Computed values

rhombohedral Mo2CoPdSi2 (space group R-3m), constrained to the Mo2CoNiSi2 lattice | PBEsol | theoretical E_gap: 0.00 eV
rutile (titanium dioxide) | r2SCAN | theoretical E_gap: 2.32 eV; vs experiment: band gap 3.0 eV (rutile)
tetragonal strontium hafnium sulfide (space group P4mm) | PBE | theoretical E_gap: 0.70 eV
orthorhombic Ta2S5 (space group Pmm2) | HSEsol | theoretical E_gap: 0.00 eV
BaIn2 (space group P4/nmm), -4.5% uniaxial strain along [110], other dimensions held | PBEsol | theoretical E_gap: 0.00 eV
NaBiSe2 (space group R-3m) | GW (G0W0@PBE) | theoretical E_gap: 1.71 eV
In2GaAlAs4 (space group Pm), -3% biaxial strain in the (100) plane | LAK | theoretical E_gap: 0.77 eV
orthorhombic niobium pentoxide (space group Pbam), at a pressure of 10 GPa | HSE06@PBE | theoretical E_gap: 3.70 eV; vs experiment: Nb2O5 (phase not stated) at ambient pressure: band gap 3.4 eV (approximate)
SnGe3Si2N8 (space group Pm) | HSE06@PBE | theoretical E_gap: 3.40 eV
CsNSe (space group Amm2) | r²SCAN+D4 | theoretical E_gap: 0.00 eV
trigonal AgInAu2Sn (space group P3m1) | TPSS | theoretical E_gap: 0.00 eV
monoclinic Fe4CoPtNi4 (space group Pm), under biaxial strain of +4.5% in the (001) plane, other dimensions fixed | PBE | theoretical E_gap: 0.00 eV
Cu3TeS3Cl (space group R3m) | PBE+D3(BJ) | theoretical E_gap: 0.60 eV
CoPtPd2Si4 (space group Pm), +3% uniaxial strain along [010] | PBEsol | theoretical E_gap: 0.00 eV
trigonal SnPtS4 (space group P3m1), uniaxial [11-20] strain of -2.4% | PBE+D3(BJ) | theoretical E_gap: 0.67 eV
CsBaClI2 (space group P4/mmm), on the lattice of CsPbClI2 | HSE06@PBE | theoretical E_gap: 4.82 eV